Compound	Symmetry	System	Theory	Remark	Result
lithium antimony hexafluoride (LiSbF<sub>6</sub>)	R-3	S-for-F substitution (S<sub>F</sub>)	r2SCAN with HSE06 band edges	further charges may be stable	number of unpaired electrons (q = +3) 0.00; number of unpaired electrons (q = +2) 1; number of unpaired electrons (q = +1) 0.00; number of unpaired electrons (q = 0) 1; number of unpaired electrons (q = -1) 0.00
Cd3BeTe4	I-42m	interstitial Cd	r2SCAN+rVV10 with HSE06 band edges	further charges may be stable	no-phonon line energy for electron trapping by the defect in charge state +2 1.05 eV; relaxation energy E<sub>rel</sub> (electron capture, initial charge +2) 0.72 eV
BiSb<sub>3</sub>Te<sub>6</sub>	R3m	neutral Sb vacancy (V<sub>Sb</sub>), site 3a at 0 0 0.5, Sb-rich	r2SCAN+rVV10	-	defect formation energy without geometry optimisation 1.36 eV
(101) SrIrPtSn<sub>2</sub> surface	P4/nmm	outermost layer half a plane of Sr, subsurface PtSn	r2SCAN	-	half the trace of the surface stress tensor (tensile positive) 1.7 N/m
Ag2Ga2TeS3	C2	Co on Ga's site	r2SCAN with HSE06 band edges	-	number of unpaired electrons (q = 0) 4; number of unpaired electrons (q = -1) 3
cubic diamond (carbon)	-	Mg–C complex (Mg<sub>C</sub>–C<sub>i</sub>)	HSE06	Mg_C–C_i(+1) has rearranged away from the named sites	E(+/-) - E<sub>VBM</sub> 2.91 eV; E<sub>CBM</sub> - E(+/-) 2.39 eV
thorium titanate (ThTi<sub>2</sub>O<sub>6</sub>)	C2/c	(111)-oriented surface, outermost layer O, subsurface O and TiO<sub>2</sub>, from the bulk band edges	HSE06	-	electron affinity χ 3.09 eV
Ba<sub>3</sub>Mn<sub>1.5</sub>V<sub>0.5</sub>O<sub>8</sub>	R-3m	random solid solution	r2SCAN+U	-	mean nearest-neighbour Mn–O distance 1.69 Å; mean nearest-neighbour V–O distance 1.71 Å